Calculated properties

CoFe₈ in I4/mmm, no. 139 | PET-OMat-S (machine-learned potential) | mean atomic volume 11 Å^3/atom
YCoGe2 in Cmcm | SevenNet-l3i5 (machine-learned potential) | mean atomic volume 18 Å^3/atom